Task: estimate the hybrid DFT (HSE06) result for neutral Li in an interstitial position in monoclinic ordered Ge0.2Si0.8C (space group C2) (relative to the pure elements, supercell of 40 atoms) (remark: doubtful: it includes the strain energy of another functional's geometry).
Answer: energy of formation 2.38 eV

Q: What does HISS+SOC give for a 2D slab of rhombohedral ordered Hf0.25Zr0.75Se2 (space group R-3m) (2-layer slab)?
A: The electron effective mass is 0.35 m_0.

Q: What does r2SCAN+rVV10 give for triclinic Ba4Te2PS7 (space group P1) (widely separated impurity pair) (remark: doubtful: the reference from which the result counts may be unsound)?
A: The energy of the pair relative to the two isolated defects is -2.296 eV.

Task: estimate the optB88-vdW result for a (100) slab of tetragonal CaScTaIr2 (space group I-4m2) (thickness t = 8.7 Å).
Answer: calculated E_gap 0.00 eV